[r2SCAN] Au2Ba5 [C2/c, No. 15]: density of states at the Fermi energy = 1.03 per eV per atom
[r2SCAN] IrFe3Hf4 [Pmmm, No. 47]: density of states at the Fermi energy = 0.44 per eV per atom
[r2SCAN+rVV10] IrPbBr6 [C2/m, No. 12]: density of states at the Fermi energy = 0.51 per eV per atom
[r2SCAN] Ta2Pd3Pt2 [C2/m]: density of states at the Fermi energy = 0.45 per eV per atom
[r2SCAN] TaCrPt2 [P4/mmm]: density of states at the Fermi energy = 0.92 per eV per atom
[r2SCAN] ZnRu6P4 [P-6m2, No. 187]: density of states at the Fermi energy = 0.43 per eV per atom
[r2SCAN] CrMoLa2C3 [Cm, No. 8]: density of states at the Fermi energy = 0.52 per eV per atom
[r2SCAN] Zn6Cu5Ru [Immm, No. 71]: density of states at the Fermi energy = 0.32 per eV per atom
[r2SCAN] GaCuPdMg3Y3 [P-6, No. 174]: density of states at the Fermi energy = 0.83 per eV per atom
[r2SCAN] FePd6Zn5 [C2/m]: density of states at the Fermi energy = 0.27 per eV per atom
[r2SCAN] Ni3Nb2B2 [Cmmm, No. 65]: density of states at the Fermi energy = 0.53 per eV per atom
[r2SCAN] AgZnGaAl2 [P21/m]: density of states at the Fermi energy = 0.28 per eV per atom
[r2SCAN] Au5AgY6 [Cmmm, No. 65]: density of states at the Fermi energy = 0.56 per eV per atom
[r2SCAN] Ga8PdMg2 [P4/mmm, No. 123]: density of states at the Fermi energy = 0.33 per eV per atom
[r2SCAN] Au2PdSc3 [P4/mmm, No. 123]: density of states at the Fermi energy = 0.60 per eV per atom
[r2SCAN] NiCo [Pmmn, No. 59]: density of states at the Fermi energy = 0.63 per eV per atom